Computed values

* SnBi4S7 [P-3m1], -2.4% uniaxial strain along [11-20]: r2SCAN+rVV10 mean strain normal to the load axis 0.805 %
* Ba4SrTe5 [R-3m, rhombohedral], +2.4% uniaxial strain along [0001]: HSE06 mean strain normal to the load axis -0.747 %
* HfZrTa2Ge2 [I4mm], +0.5% uniaxial strain along [110]: r²SCAN mean strain normal to the load axis -0.073 %
* Cs2AgAuTe2 [P-6m2, hexagonal], +0.5% uniaxial strain along [0001]: r²SCAN mean strain normal to the load axis -0.057 %
* TaNbCuAl3 [R3m, rhombohedral], +2% uniaxial strain along [1-100]: r²SCAN mean strain normal to the load axis -0.342 %
* BaTiNb2O8 [P-3m1, trigonal], -1.5% uniaxial strain along [11-20]: r²SCAN mean strain normal to the load axis 0.525 %
* InSnSb [P63mc, hexagonal], -1.2% uniaxial strain along [0001]: r²SCAN mean strain normal to the load axis 0.361 %
* Hf2VMo2 [R-3m, rhombohedral], +1.2% uniaxial strain along [11-20]: r²SCAN mean strain normal to the load axis -0.429 %
* Ag3AuSe2 [R32, rhombohedral], +2% uniaxial strain along [11-20]: r²SCAN mean strain normal to the load axis -0.821 %
* TaP [I41md, tetragonal], -0.8% uniaxial strain along [110]: r²SCAN mean strain normal to the load axis 0.195 %
* Rh3Pt3Au2Zn4 [I4/mmm, tetragonal], -0.8% uniaxial strain along [001]: r²SCAN mean strain normal to the load axis 0.378 %
* InGa4AlSb6 [P3m1], -1.5% uniaxial strain along [11-20]: r²SCAN mean strain normal to the load axis 0.348 %
* Ti3In [I4/mmm, tetragonal], +1% uniaxial strain along [001]: r²SCAN mean strain normal to the load axis -0.300 %
* chalcopyrite AgGaSe2, +1.6% uniaxial strain along [110]: HSE06 mean strain normal to the load axis -0.560 %
* MgHg2Zn3Te6 [P3m1, trigonal], -3.6% uniaxial strain along [0001]: HSE06 mean strain normal to the load axis 0.981 %
* HfZrTi2S8 [P3m1, trigonal], -3% uniaxial strain along [11-20]: r2SCAN+D3(BJ) mean strain normal to the load axis 0.526 %
* InBN2 [P-4m2, tetragonal], +3% uniaxial strain along [001]: r²SCAN mean strain normal to the load axis -0.897 %
* Cs2PbCl2At2 [I4/mmm, tetragonal], +2% uniaxial strain along [110]: r²SCAN mean strain normal to the load axis -0.563 %
* RbMgH2F [P4/mmm, tetragonal], +0.75% uniaxial strain along [110]: r²SCAN mean strain normal to the load axis -0.089 %
* SrCdBiF [P4/nmm, tetragonal], -2% uniaxial strain along [110]: HSE06 mean strain normal to the load axis 0.780 %
* AlB2N2P [I-4m2, tetragonal], +3% uniaxial strain along [110]: r²SCAN mean strain normal to the load axis -0.690 %
* GaAl2N2P [P3m1], -1.5% uniaxial strain along [11-20]: r²SCAN mean strain normal to the load axis 0.394 %
* SnC [P42/mnm, tetragonal], +0.5% uniaxial strain along [001]: r²SCAN mean strain normal to the load axis -0.120 %
* Cd3Zn3S2Se4 [P3m1, trigonal], -1.6% uniaxial strain along [1-100]: HSE06 mean strain normal to the load axis 0.505 %
* Ge6SiC [R3m, rhombohedral], -1% uniaxial strain along [0001]: r²SCAN mean strain normal to the load axis 0.168 %
* 1T-SnSSe, +1% uniaxial strain along [11-20]: r2SCAN+D3(BJ) mean strain normal to the load axis -0.275 %
* Ga2PSb [P3m1, trigonal], +0.5% uniaxial strain along [1-100]: r²SCAN mean strain normal to the load axis -0.104 %
* HP3-SiS2, -3% uniaxial strain along [001]: r²SCAN mean strain normal to the load axis 1.542 %
* Sn3S2Se4 [P3m1, trigonal], -1% uniaxial strain along [0001]: r2SCAN+D3(BJ) mean strain normal to the load axis 0.079 %
* BeZnSTe [R3m], -0.8% uniaxial strain along [0001]: r²SCAN mean strain normal to the load axis 0.206 %
* Ge9C [R3m, rhombohedral], -1.6% uniaxial strain along [0001]: r²SCAN mean strain normal to the load axis 0.269 %
* wurtzite BP [P63mc], +0.8% uniaxial strain along [0001]: r²SCAN mean strain normal to the load axis -0.031 %